{"formula": "InBNP", "sg": "P3m1", "xc": "PBE", "B0 [GPa]": 125}
{"formula": "Be2ZnF6", "sg": "C222", "xc": "r2SCAN", "E_form [eV per atom]": -3.13}
{"formula": "In4GaAlSb6", "sg": "Cm", "xc": "PET-MAD-S 1.6 (machine-learned potential)", "volume [A^3/atom]": 33.0}
{"formula": "TiZrN2", "sg": "P4/mmm", "case": "at p = 4 GPa", "xc": "PBE", "volume [A^3/atom]": 10.9}
{"formula": "MgCdTe2", "sg": "P-4m2", "xc": "r²SCAN+D3(BJ)", "structural energy difference relative to the R3m form [meV per atom]": 0.64}
{"formula": "cubic perovskite BaMoO3", "sg": "Pm-3m", "case": "at 6 GPa", "xc": "PBE", "remark": "without LO-TO splitting", "maximum zone-center phonon frequency (no LO-TO splitting) [1/cm]": 570}
{"formula": "PbAl2TiO6", "sg": "R32", "xc": "PBEsol+U", "calculated Eg [eV]": 0.97}
{"formula": "Ca2ZrTiO6", "sg": "Pmm2", "xc": "SevenNet-l3i5 (machine-learned potential)", "remark": "doubtful: it relaxed to a cell whose proportions differ from the given one's by over 8%; without LO-TO splitting", "maximum zone-center phonon frequency (no LO-TO splitting) [1/cm]": 736}
{"formula": "VSn2Se6", "sg": "P-3m1", "xc": "rev-vdW-DF2", "magnetic moment per atom [μ_B/atom]": 0.13}
{"formula": "RhPtO4", "sg": "Cmmm", "case": "ε_[010] = -1.5%, uniaxial", "xc": "PBEsol", "volume [A^3/atom]": 10.4}
{"formula": "cubic TaC", "case": "ε_[111] = -1%, uniaxial", "xc": "PBE", "average DOS within approximately ±0.2 eV of the Fermi level [states/eV per atom]": 0.318, "⟨vF⟩ [10⁵ m/s]": 9.451, "total energy per atom referenced to zero strain [meV per atom]": 1.460, "uniaxial stress (tension positive) [GPa]": -4.180}
{"formula": "Hf2N2S", "sg": "P63/mmc", "case": "(0001)-plane biaxial strain: -3%", "xc": "PBEsol", "lowest optical-branch frequency at the BZ center (negative for an imaginary mode) [1/cm]": 55.56}
{"formula": "TiSn3S8", "sg": "Cmmm", "case": "at p = 1.5 GPa", "xc": "rev-vdW-DF2", "average DOS within approximately ±0.4 eV of the Fermi level [states/eV per atom]": 0.387}
{"formula": "AlB5Sb6", "sg": "Amm2", "xc": "PBE+D3(BJ)", "calculated Eg [eV]": 0.00}
{"formula": "W3MoSe8", "sg": "Imm2", "case": "(010)-plane biaxial strain: -0.8%", "xc": "GFN1-xTB (tight binding)", "calculated smallest valence-to-conduction band gap at the same k-point [eV]": 1.412}
{"formula": "TlAlF4", "sg": "I4/mcm", "case": "(110)-plane biaxial strain: +1.5%", "xc": "PBE", "calculated smallest valence-to-conduction band gap at the same k-point [eV]": 4.176}
{"formula": "GeBi2SeTe3", "case": "2D form", "xc": "PBE", "remark": "doubtful", "conduction band minimum below the vacuum level [eV]": 4.18}
{"formula": "Cu2AuBi", "sg": "F-43m", "xc": "PET-MAD-S 1.6 (machine-learned potential)", "E_form [eV per atom]": 0.31}
{"formula": "NaScMn4As4", "sg": "C2/m", "case": "(010)-plane biaxial strain: +1%", "xc": "MACE-MPA-0 (machine-learned potential)", "total energy per atom referenced to zero strain [meV per atom]": 0.910, "average in-plane stress (σxx + σyy)/2 (tensile > 0) [GPa]": 0.854}
{"formula": "CoTi", "sg": "Pm-3m", "xc": "r2SCAN", "average DOS within approximately ±0.2 eV of the Fermi level [states/eV per atom]": 0.618, "⟨vF⟩ [10⁵ m/s]": 4.267, "spin polarization near EF [%]": 66.21, "highest spin moment of any atom [μ_B]": 1.286}
{"formula": "Mo2S3Se", "sg": "P21/m", "case": "+1% uniaxial strain along [010]", "xc": "PBE+D3(BJ)", "volume [A^3/atom]": 18.0}
{"formula": "MoReS4", "sg": "Cm", "xc": "PBE+D3(BJ)", "shortest Mo nearest-neighbour distance [Å]": 2.398, "maximum first-shell bond length around molybdenum [Å]": 2.444}
{"formula": "Cu2PbSnSe5", "sg": "P3m1", "xc": "LDA", "volume [A^3/atom]": 20.7}
{"formula": "BaPbZr2O6", "sg": "Amm2", "case": "(100)-plane biaxial strain: -2%", "xc": "PBEsol", "unit-cell parameter a [Å]": 8.417, "b [Å]": 5.764, "c [Å]": 5.833, "mass density [g/cc]": 7.311, "average nearest-neighbor distance [Å]": 2.151, "shortest O nearest-neighbour distance [Å]": 2.015}